Calculations on CaIn2PbBr6 (space group R3) (+3% uniaxial strain along [0001], other dimensions held) with r²SCAN yield a computed band gap of 3.45 eV.

With rVV10, we obtain for Hf1 Pt1 Se6 Sn1 (space group No. 8) (at the lattice parameters of TiSnPtSe6) a computed band gap of 0.37 eV.

With HSE06, we obtain for Cl3 In1 Li2 (space group No. 71) a computed band gap of 3.69 eV.

Calculations on Pb1 S2 (space group No. 205) with sX-LDA yield a computed band gap of 1.01 eV.

Calculations on W3Rh5 (space group Amm2) with N12 yield a computed band gap of 0.00 eV.

With DD-RSH-CAM, we obtain for Al2 Ge1 Se1 (space group No. 122) (biaxial ε_∥ = +2%, (001) plane) a computed band gap of 1.90 eV.

With r2SCANh, we obtain for SnSi2 (space group Imm2) a computed band gap of 0.86 eV.

With r²SCAN, we obtain for Ir1 Ru1 Si2 (space group No. 31) a computed band gap of 0.00 eV.